## monoclinic Al$_{3}$AsSe$_{3}$ (Cm)
r²SCAN and r²SCAN+rVV10 results
remark: signs depend on the cell's orientation
lattice-mediated part of the Pockels coefficient r$_{23}$: -0.19 pm/V

## orthorhombic AlGa$_{2}$N$_{3}$ (Imm2)
r²SCAN results
remark: signs depend on the cell's orientation
lattice-mediated part of the Pockels coefficient r$_{23}$: -0.72 pm/V
lattice-mediated part of the Pockels coefficient r$_{51}$: 0.69 pm/V
lattice-mediated part of the Pockels coefficient r$_{42}$: -0.70 pm/V
lattice-mediated part of the Pockels coefficient r$_{13}$: 0.63 pm/V
lattice-mediated part of the Pockels coefficient r$_{33}$: -0.02 pm/V

## AlN
r²SCAN results
remark: signs depend on the cell's orientation
lattice-mediated part of the Pockels coefficient r$_{51}$: -0.50 pm/V

## CuAu-ordered Ga$_{0.5}$Al$_{0.5}$N
r²SCAN results
remark: signs depend on the cell's orientation
lattice-mediated part of the Pockels coefficient r$_{51}$: -0.71 pm/V
lattice-mediated part of the Pockels coefficient r$_{13}$: -0.65 pm/V

## CuAlTeS (Cc)
r²SCAN results
remark: signs depend on the cell's orientation
lattice-mediated part of the Pockels coefficient r$_{23}$: -0.20 pm/V
lattice-mediated part of the Pockels coefficient r$_{13}$: 0.29 pm/V

## Al5O3N3 (Pmm2)
r²SCAN results
remark: signs depend on the cell's orientation
lattice-mediated part of the Pockels coefficient r$_{51}$: 0.54 pm/V
lattice-mediated part of the Pockels coefficient r$_{33}$: -0.15 pm/V

## orthorhombic AlInS$_{3}$ (Cmc2$_{1}$)
r²SCAN and r²SCAN+rVV10 results
remark: signs depend on the cell's orientation
lattice-mediated part of the Pockels coefficient r$_{33}$: -0.27 pm/V

## SiC (P63mc)
r²SCAN results
remark: signs depend on the cell's orientation
lattice-mediated part of the Pockels coefficient r$_{13}$: -0.26 pm/V
lattice-mediated part of the Pockels coefficient r$_{33}$: 0.68 pm/V

## CuAl2AsSe2 (I-4m2)
r²SCAN results
remark: signs depend on the cell's orientation
lattice-mediated part of the Pockels coefficient r$_{51}$: -0.11 pm/V
lattice-mediated part of the Pockels coefficient r$_{13}$: 0.22 pm/V

## sinoite (Si$_{2}$ON$_{2}$)
r²SCAN results
remark: signs depend on the cell's orientation
lattice-mediated part of the Pockels coefficient r$_{42}$: -0.12 pm/V
lattice-mediated part of the Pockels coefficient r$_{33}$: -0.01 pm/V

## kappa-Al$_{2}$O$_{3}$
r²SCAN results
remark: signs depend on the cell's orientation
lattice-mediated part of the Pockels coefficient r$_{13}$: -0.05 pm/V
lattice-mediated part of the Pockels coefficient r$_{51}$: 0.08 pm/V

## tetragonal Ga$_{2}$MgGeN$_{4}$ (I-42m)
r²SCAN results
remark: signs depend on the cell's orientation
lattice-mediated part of the Pockels coefficient r$_{41}$: -0.69 pm/V
lattice-mediated part of the Pockels coefficient r$_{63}$: -0.76 pm/V